Crystal  Symmetry  Case  Theory  Result  experiment
Au2CuNiSn2  Immm, No. 71  under 8 GPa  GGA-PBEsol  frequency of the lowest Γ-point optical mode (negative values denote imaginary frequencies) 57.56 cm⁻¹  -
LuTiAl6  P4/mmm  -  GGA-PBEsol  frequency of the lowest Γ-point optical mode (negative values denote imaginary frequencies) 137.9 cm⁻¹; phonon contribution to the basal-plane electrical resistivity at 300 K 11.22 uOhm cm; phonon contribution to the c-axis resistivity at 300 K 10.70 uOhm cm; λ_ep 0.270; mean free path l_e of conduction electrons at 300 K 13.88 nm  -
ordered ZnS0.4Se0.2Te0.4  R3m, No. 160  +0.5% [1-100] uniaxial strain  MACE-MPA-0+D3(BJ) (machine-learned potential)  frequency of the lowest Γ-point optical mode (negative values denote imaginary frequencies) 26.49 cm⁻¹  -
Ba2Ag2SeTeBr2  P4mm  -  PET-MAD-S 1.6+D3(BJ) (machine-learned potential)  frequency of the lowest Γ-point optical mode (negative values denote imaginary frequencies) 20.97 cm⁻¹  -
AcHgO6I  P312  +3% biaxial strain in the (10-10) plane, other dimensions held  r²SCAN  frequency of the lowest Γ-point optical mode (negative values denote imaginary frequencies) 38.04 cm⁻¹; mean high-frequency relative permittivity 3.833; n_∞ (orientational average) 1.958  -
HfNi4Si4Ta  Cmmm, No. 65  under 5 GPa  r²SCAN  frequency of the lowest Γ-point optical mode (negative values denote imaginary frequencies) 102.1 cm⁻¹  -
B1 AgCl  -  +1.6% [111] uniaxial strain  GGA-PBEsol  frequency of the lowest Γ-point optical mode (negative values denote imaginary frequencies) 112.9 cm⁻¹; mean high-frequency relative permittivity 5.521; n_∞ (orientational average) 2.350; n_e − n_o 0.020  unstrained AgCl (Fm-3m): electronic permittivity 4 (square of refractive index); unstrained AgCl (face centered cubic, Fm-3m): refractive index 2.07 (at 600 nm)
NbP2  C2/m, No. 12  -  PET-OMat-S (machine-learned potential)  frequency of the lowest Γ-point optical mode (negative values denote imaginary frequencies) 152.9 cm⁻¹  -
alpha-CTa2  P-3m1, No. 164  -  r²SCAN  frequency of the lowest Γ-point optical mode (negative values denote imaginary frequencies) 124.9 cm⁻¹  -
ordered Mo0.75W0.25N  P-6m2, No. 187  +1.6% [11-20] uniaxial strain  r²SCAN  frequency of the lowest Γ-point optical mode (negative values denote imaginary frequencies) 114.8 cm⁻¹  -
CuHg2InS3Te  P1, No. 1  -  MACE-MPA-0 (machine-learned potential)  frequency of the lowest Γ-point optical mode (negative values denote imaginary frequencies) 27.38 cm⁻¹  -
CaLaRu2Sn2  P4mm, No. 99  (001) in-plane biaxial strain of +1.5%  GGA-PBEsol  frequency of the lowest Γ-point optical mode (negative values denote imaginary frequencies) 75.90 cm⁻¹  -